ZnV<sub>2</sub>Se<sub>4</sub> (C2/m), +1.5% biaxial (001) strain at constant perpendicular cell length; PET-OMAD-S (machine-learned potential); energy relative to the unstrained cell: 4.159 meV/atom; mean in-plane stress, positive in tension: 2.416 GPa
KRhF6 (R-3), +2% biaxial strain in the (10-10) plane; HSE06; net magnetic moment: 0.2 μB/atom
Sc<sub>4</sub>RuCo (P4/mmm); r2SCAN; net magnetic moment: 0.2 μB/atom
ReNb<sub>2</sub>WSe<sub>8</sub> (P-6m2); rev-vdW-DF2; calculated band gap: 0.0 eV
Te<sub>2</sub>Se (P6<sub>3</sub>mc), [0001] axis strained by +3%, remaining dimensions unchanged; HSE06+D3; mean electron effective mass: 0.12 m_e
MoAl<sub>5</sub> (R-3c); HSE06; formation energy: -0.3 eV/atom
krypton(II) fluoride (Fm-3m), under an applied pressure of 4 GPa; r²SCAN+D3(BJ) (remark: doubtful: a missing or small moment may come from starting with too little spin, or none); density of states within about 0.2 eV of the Fermi level: 2.719 states/eV per atom; mean Fermi velocity: 1.101 10⁵ m/s; enthalpy relative to the I4/mmm structure: 858.4 meV/atom
TaNbRu<sub>2</sub>Co<sub>2</sub> (Imm2); HSE06; density of states within about 0.2 eV of the Fermi level: 0.971 states/eV per atom
Ti<sub>2</sub>V<sub>2</sub>Cu<sub>3</sub> (P3m1); r²SCAN+SOC (remark: doubtful: it includes the strain energy of another functional's geometry); formation energy: 0.0 eV/atom
CaCuO<sub>2</sub> (Cmmm), uniaxial [001] strain of +1.5%; HSE06; energy relative to the unstrained cell: 1.608 meV/atom; uniaxial stress, positive in tension: 2.857 GPa
NaBaCdSb (F-43m); r²SCANh+SOC; calculated band gap: 1.0 eV
α-nickel(II) molybdate, (100)-plane biaxial strain: +2.4%; HSE06 (remark: doubtful); mean electron effective mass: 1.59 m_e